Calculated properties

CuV2O6 [P-1], +1.5% biaxial strain in the (010) plane / PBEsol / volume 12.8 Å³ per atom
Si3C [P-4m2], +3.6% biaxial strain in the (001) plane / GFN1-xTB (tight binding) (remark: without LO-TO splitting) / top optical phonon 511 cm⁻¹